First-principles data

According to r²SCAN, a Pb-on-Si substitution (PbSi) in C1 N4 Si2 (Aea2, No. 41) has a lead Bader net charge at a total defect charge of 0 of 1.81 e, a lead Bader net charge at a total defect charge of -1 of 1.42 e and a lead Bader net charge at a total defect charge of -2 of 1.24 e.
According to r²SCAN, a Pb-on-Zr substitution (PbZr) in O4 Si1 Zr1 (I4$_1$/amd, No. 141) has a lead Bader net charge at a total defect charge of 0 of 2.38 e, a lead Bader net charge at a total defect charge of -1 of 1.92 e and a lead Bader net charge at a total defect charge of -2 of 1.51 e.
At the r²SCAN level, a Pb-on-Be substitution (PbBe) in wurtzite BeO (P6$_3$mc, No. 186) shows a lead Bader net charge at a total defect charge of +2 of 2.10 e, a lead Bader net charge at a total defect charge of +1 of 1.66 e, a lead Bader net charge at a total defect charge of 0 of 1.31 e, a lead Bader net charge at a total defect charge of -1 of 0.74 e, a lead Bader net charge at a total defect charge of -2 of 0.08 e and a lead Bader net charge at a total defect charge of -4 of -1.22 e.
At the r²SCAN level, a Pb-on-Al substitution (PbAl) in ordered AlSb$_{0.125}$As$_{0.875}$ (F-43m, No. 216) (ordered alloy, 16e site, 4 As neighbours at a mean 2.48 Å) shows a lead Bader net charge at a total defect charge of +1 of 0.62 e, a lead Bader net charge at a total defect charge of 0 of 0.61 e and a lead Bader net charge at a total defect charge of -1 of 0.60 e.